First-principles data

the reaction TiI2* → TiI* + I* on Si/Ti-terminated C54-TiSi2(131) (axes a < b < c) by harmonic transition-state theory on optB88-vdW//rev-vdW-DF2 (remark: the same calculation in rev-vdW-DF2 missed its lab check on barriers) → log10 of the forward rate constant in s⁻¹ (200 °C) 4.3, log10 of the forward rate constant in s⁻¹ (300 °C) 5.8, log10 of the forward rate constant in s⁻¹ (400 °C) 6.8, log10 of the backward rate constant in s⁻¹ (300 °C, per site at unit coverages) 11.2
NO on defective single-layer MoS₂ (unsupported), with 1 in 16 S sites of the top S layer vacant, coverage 0.72 per nm², intact by rev-vdW-DF2//r2SCAN+rVV10 (remark: not checked against measurements) → adsorption energy (negative if bound) -2.64 eV
freestanding (010)-oriented monoclinic HfO₂ (P21/c) thin film with a thickness of 2 cation layers, bare by HSE06 on r2SCAN+rVV10 geometries (remark: not checked against measurements; it may have no barrier to the lower form; only metastable; the k-mesh can miss a band edge) → ionisation energy (mean of both faces) 8.27 eV, electron affinity (mean of both faces) 3.41 eV, calculated band gap (counting any surface states) 4.86 eV
ZrO₂ in the tetragonal P42/nmc structure with Sc replacing 6.25% of the cations, charge-balanced by vacancies on 1.56% of the O sites, clamped to the polar phase's (111) plane at +1% biaxial strain, in its own lowest orientation, one quasi-random Zr30Sc2O63 cell by GGA-PBEsol (remark: the same calculation in r2SCAN+rVV10 missed its lab check) → energy relative to the polar Pca21 film 11.8 meV per formula unit
perovskite LaAlO3, (001) film at +1% biaxial strain, space group Imma by GGA-PBEsol (remark: not checked against measurements) → lowest zone-center optical phonon (20-atom cell, no LO-TO splitting) 41 cm-1, highest zone-center optical phonon (20-atom cell, no LO-TO splitting) 741 cm-1
amorphous-phase InGaZnO₄, O atom (neighbours Zn at 2.05 Å (which has 4 O), In at 2.14 Å (5 O), In at 2.17 Å (6 O), In at 2.43 Å (5 O); 2.58 Å from the defect) at an O vacancy (charge +1; the missing O was bonded to 1 In, 1 Ga and 1 Zn; nearest metals In at 1.9 Å, Zn at 2.1 Å, Ga at 2.3 Å, In at 3.0 Å and In at 3.4 Å) by LAK on r2SCAN geometries (remark: not checked against measurements; a learned potential made the glass; it may ionize in a larger cell; this form is never the stable one in HSE06) → isotropic ¹⁷O hyperfine coupling -56.3 MHz, principal ¹⁷O hyperfine value (smallest in size) -46.7 MHz, principal ¹⁷O hyperfine value (middle in size) -47.4 MHz, principal ¹⁷O hyperfine value (largest in size) -75.0 MHz
gaseous tris(ethylcyclopentadienyl)yttrium (Y(EtCp)3), C atom (bonded to 3 H and C; one of 3 alike), isolated molecule by r2SCAN ΔSCF on r2SCAN+rVV10 geometries (remark: its lab check passed, but lacked some of these elements) → core-level C 1s binding energy (from the vacuum level, calibrated to one measured line) 290.39 eV, core-level C 1s binding-energy shift (relative to C bonded to 4 H in gaseous CH4) -0.45 eV, initial-state part of the C 1s shift (relative to C bonded to 4 H in gaseous CH4) 0.56 eV, final-state (screening) part of the C 1s shift (relative to C bonded to 4 H in gaseous CH4) -1.01 eV
normal-density amorphous SiO₂ generated by bond switching, one He atom by transition-state theory on r2SCAN+rVV10 (remark: this method missed its lab check on average over such films; the glass is a bond-switching model; uncertain by an order of magnitude or more; this model of silica is too open, and so too permeable) → log10 of the permeability in mol/(m s Pa) (dilute gas, 25 °C, median over 5 cells) -14.9, log10 of the permeability in mol/(m s Pa) (dilute gas, 200 °C, median over 5 cells) -14.2, log10 of the permeability in mol/(m s Pa) (dilute gas, 400 °C, median over 5 cells) -13.8, log10 of the permeability in mol/(m s Pa) (dilute gas, 900 °C, median over 5 cells) -13.4
reaction SiCH3* → CH3* + Si* on Si-terminated PtSi(011) (axes b < a < c) by harmonic transition-state theory on r2SCAN+rVV10//rev-vdW-DF2 (remark: the same calculation in rev-vdW-DF2 missed its lab check on barriers) → log10 of the forward rate constant in s⁻¹ (200 °C) -2.7, log10 of the forward rate constant in s⁻¹ (300 °C) 0.0, log10 of the forward rate constant in s⁻¹ (400 °C) 2.0, log10 of the backward rate constant in s⁻¹ (300 °C, per site at unit coverages) -4.8
a shorted capacitor of polar (Pca21) ZrO2 (001) between Ru(0001) electrodes, 8 cation planes thick, hcp Ru strained to fit the film, abrupt single-domain model, polarization counted from cubic fluorite, planes counted from the interface that the polarization points away from by r2SCAN+rVV10 (remark: not checked against measurements; the electrode is strained by up to 5.5%) → density of states at the Fermi level in cation plane 7 0.0063 per eV per cation, density of states at the Fermi level in cation plane 8 0.13 per eV per cation
HfZrO4 [Pc], Al on Zr's site next to a vacancy of O, polar orthorhombic phase, Hf and Zr in alternate (001) planes, charge +2, spin 1/2, on the O site with 2 Hf and 2 Zr at a mean 2.19 Å, about C1 symmetry, nucleus: Zr with 7 O at 2.04 to 2.51 Å, 2.51 Å from the atom with the most spin by PBEsol on HSE06 geometries (remark: the isotropic part lacks core polarization) → axial ⁹¹Zr hyperfine coupling b (A∥ = a + 2b) -0.35 MHz
gas-phase reaction MoOCl4 + Si(OH)2(OSiH3)2 → MoO(OSi(OH)(OSiH3)2)Cl3 + HCl, second reactant: a molecular model of a geminal silanol; surface modeled: silica by ωB97M-V//ωB97X-D3(BJ) (remark: not checked against measurements; the new group bends back onto the metal, which a surface may not allow) → reaction enthalpy at 298 K -43.2 kJ/mol, Gibbs energy of reaction at 100 °C and 1 bar -19.7 kJ/mol, Gibbs energy of reaction at 200 °C and 1 bar -13.6 kJ/mol, Gibbs energy of reaction at 300 °C and 1 bar -7.7 kJ/mol, Gibbs energy of reaction at 400 °C and 1 bar -1.8 kJ/mol